Simulation summary

Task: estimate the hybrid DFT (HSE06) result for YSeF [P-6m2].
Answer: formation energy per atom -3.08 eV atom⁻¹

Task: estimate the DFT (r2SCAN) result for NaC₄N₃ [P6₃22].
Answer: static dielectric constant κ 4.2